{"formula": "Zr12AgZn3", "sg": "P4/mmm, No. 123", "xc": "r2SCAN", "colour parameter L*": 83, "redness (a*)": 0.00, "CIELAB b*": 7, "colour coordinate C* (CIELAB)": 7}